DFT results

| Crystal | System | Method | Remark | Segregation energy relative to a substitutional site in bulk MoSi₂ (negative = favorable segregation) [eV] |
|---|---|---|---|---|
| B substituting for Si at the (114)[1-10] symmetric tilt grain boundary in C11b MoSi2 | substituting for Si 1.6 Å from the boundary plane, one solute atom per 0.81 nm² | r2SCAN | not checked against measurements | -0.67 |